Formula  Space group  System  Functional  Remark  Result
orthorhombic InGa₄As₂Sb₃  F222  Ge on the Ga site (site 2 of 2), sublattice concentration 1/12  DFT (r2SCAN)  -  substitution energy 1.25 eV
Co2PtNi3  Amm2  (010) surface, 3.9 Å film  optPBE-vdW  doubtful: it includes the strain energy of another functional's geometry  surface energy per unit area 2.26 J/m^2
orthorhombic HfZrBi  Pnma  -  HISS+SOC  -  DOS within ~0.4 eV of E_F 0.537 states/eV per atom
triclinic Ba₄Sr₄Ca₅  P1̄  neutral Sr-on-Ca antisite (next to 4 Ba and 8 Ca), periodic cell with 26 atoms  DFT (r2SCAN)  -  DOS within ~0.4 eV of E_F 1.399 states/eV per atom
Ta5W2  R-3m  (0001) surface, 13.0 Å film  hybrid DFT (HSE06)  -  calculated energy gap 0.00 eV
beta-Si₃N₄  P6₃/m  Pd on the Si site, sublattice concentration 1/18  mBJ  -  net magnetic moment of the simulation cell (spin only) 2 Bohr magnetons; maximum spin magnetic moment on a single atom 0.809 Bohr magnetons
triclinic CdHg₅O₆  P1̄  -  HSE06+D3(BJ)  doubtful: it includes the strain energy of another functional's geometry  excess enthalpy over a mechanical mixture of C2/c HgO and C2/c CdO 21.08 meV/atom
monoclinic Co₅Ni₂  C2/m  (001)-oriented surface, slab thickness = 10.8 Å  hybrid DFT (HSE06)  -  work function Φ 4.02 eV
monoclinic TaPt₇  C2/m  neutral O interstitial defect, 32-atom host supercell, Ta-rich regime  MACE-MPA-0 (machine-learned potential)  -  E_f 0.90 eV
orthorhombic Y₂PdAu₃Ga₄  C222  Pb on the Ga site (site 2 of 3), sublattice concentration 1/12  DFT (r2SCAN)  -  lattice parameter along the a axis 6.004 Å; length of lattice vector b 6.009 Å; length of lattice vector c 10.92 Å; average distance from the dopant site to its 4 nearest neighbors 2.829 Å; volume change per atom 2.464 %
orthorhombic In₅AlAs₃Sb₃  Amm2  neutral vacancy on the In sublattice (5-fold site), 24-atom cell, μ_i = μ_i(pure element)  DFT (PBEsol)  doubtful  E_f 0.56 eV
orthorhombic BeCdSe₂  Pmn2₁  (100)-oriented surface, slab thickness = 11.7 Å  DFT (PBEsol)  -  CBM depth below vacuum 3.84 eV
tetragonal ScHfZn₂  P4/mmm  (110)-oriented surface, slab thickness = 4.6 Å  SevenNet-l3i5 (machine-learned potential)  -  surface energy per unit area 1.06 J/m^2
trigonal Ba₅Ta₄O₁₅  P3̄m1  Ge on the O site (site 3 of 3), sublattice concentration 1/15  DFT (r2SCAN)  doubtful: the moment doesn't fit the electron count, so bands are partly filled on this k-mesh  net magnetic moment of the simulation cell (spin only) 1.5 Bohr magnetons; maximum spin magnetic moment on a single atom 0.573 Bohr magnetons
SrAg2GaS4  I-42m  (100) surface, 16.8 Å film  HISS  doubtful: it includes the strain energy of another functional's geometry  surface energy per unit area 0.43 J/m^2
InBi  I4/m  (100) surface, 12.0 Å film  DFT (r2SCAN)  -  calculated energy gap 0.00 eV
orthorhombic NbWSSe₃  Pmn2₁  two-dimensional crystal, 4-layer slab  r2SCAN+D3(BJ)  doubtful  work function Φ 5.67 eV
alpha-PbCl2-type MnF₂  -  (001)-oriented surface, slab thickness = 13.7 Å  vdW-DF2  not the ground state  IP 5.96 eV
orthorhombic RuWO₅  Pmma  neutral F interstitial defect, periodic cell with 28 atoms  hybrid DFT (HSE06)  -  DOS within ~0.4 eV of E_F 0.121 states/eV per atom
monoclinic Cd₄HgSeTe₄  Cm  (010)-oriented surface, slab thickness = 4.5 Å  HISS  -  IP 6.10 eV
CoMoAs2  P63/mmc  (10-10) surface, 8.9 Å film  DFT (r2SCAN)  -  mean nearest-neighbour distance 2.369 Å; separation of the film's two opposite outermost atomic planes 8.048 Å; minimum distance between any two atoms 2.275 Å
La4Ag3Sn  I4/mmm  -  HSEsol  -  DOS within ~0.4 eV of E_F 0.808 states/eV per atom
monoclinic Ba₃Mg₂As₄  C2/m  -  vdW-DF3-opt2  doubtful: it includes the strain energy of another functional's geometry  ΔH_f -1.04 eV atom⁻¹
tetragonal La₁₀Co₂InSn  I4/mmm  -  DFT (PBEsol)  -  cell volume per atom 28.0 Å^3/atom